Simulation summary

According to vdW-DF2, the (010) surface plane of orthorhombic CuAg5 [Amm2, No. 38] (slab thickness = 8.4 Å) has a density of states within about 0.2 eV of the Fermi energy of 0.319 states/eV per atom.

According to r2SCAN+D4, rhombohedral In5P3As2 [R-3m, No. 166] has a density of states within about 0.2 eV of the Fermi energy of 0.451 states/eV per atom.

According to HISS, the (100) surface plane of tetragonal Ga2Zn2Sc [I4/mmm, No. 139] (slab thickness = 3.9 Å) has a density of states within about 0.2 eV of the Fermi energy of 0.257 states/eV per atom.

At the r2SCAN+SOC level, the (010) surface plane of orthorhombic InCu2Pt3 [Cmmm, No. 65] (slab thickness = 12.1 Å) shows a density of states within about 0.2 eV of the Fermi energy of 0.387 states/eV per atom.

At the PBEsol level, a (0001)-cut slab of CuPt2 (thickness ≈ 13 Å, Pd substituted for the outermost Pt) (remark: doubtful) shows a density of states within about 0.2 eV of the Fermi energy of 0.964 states/eV per atom.

At the rev-vdW-DF2 level, a sheet of SnTe2 [R-3m] (2 layers) shows a density of states within about 0.2 eV of the Fermi energy of 0.607 states/eV per atom.

At the PBEsol level, a (110)-cut slab of AuLa2Ge (~10 Å thick, indexed on the ordered crystal's axes, outermost La replaced by Y) shows a density of states within about 0.2 eV of the Fermi energy of 1.029 states/eV per atom.

At the PBEsol level, the (110) surface plane of tetragonal Fe3Ta2La [P4/mmm, No. 123] (slab thickness = 8.6 Å) shows a density of states within about 0.2 eV of the Fermi energy of 1.188 states/eV per atom, a spin polarization near the Fermi level of -43.13 % and a largest single-site spin moment (m_max) of 1.133 Bohr magnetons.

At the r2SCAN level, a (100)-cut slab of MoV6 (approximately 9 Å thick, {332} in cubic notation, with niobium replacing the outermost vanadium) shows a density of states within about 0.2 eV of the Fermi energy of 1.240 states/eV per atom.

At the r2SCAN+SOC level, the (110) surface plane of tetragonal Zn4IrY5 [P4/mmm, No. 123] (slab thickness = 7.4 Å) shows a density of states within about 0.2 eV of the Fermi energy of 0.809 states/eV per atom.

According to HSE12s, the (100) surface plane of tetragonal SnNi6Te2 [I4mm, No. 107] (slab thickness = 5.6 Å) has a density of states within about 0.2 eV of the Fermi energy of 0.405 states/eV per atom.

According to r2SCAN, a (100)-cut slab of CuAgW (thickness ≈ 11 Å) has a density of states within about 0.2 eV of the Fermi energy of 0.590 states/eV per atom.

At the HSE06 level, the (11-20) surface plane of trigonal Pd3Mg2Sb [P-3m1, No. 164] (slab thickness = 6.8 Å) shows a density of states within about 0.2 eV of the Fermi energy of 0.415 states/eV per atom.

According to optB88-vdW, the (110) surface plane of tetragonal Zn4PtLa5 [P4/mmm, No. 123] (slab thickness = 10.5 Å) has a density of states within about 0.2 eV of the Fermi energy of 0.846 states/eV per atom.

At the LDA level, the (001) surface of Mn2Pt6Ni [Fmmm] (11.6 Å film) (remark: not the ground state) shows a density of states within about 0.2 eV of the Fermi energy of 1.087 states/eV per atom, a spin polarization near the Fermi level of 38.82 % and a largest single-site spin moment (m_max) of 3.618 Bohr magnetons.

According to MS-B86bl, the (10-10) surface plane of hexagonal AlAu2Zr [P63/mmc, No. 194] (slab thickness = 7.6 Å) has a density of states within about 0.2 eV of the Fermi energy of 0.657 states/eV per atom.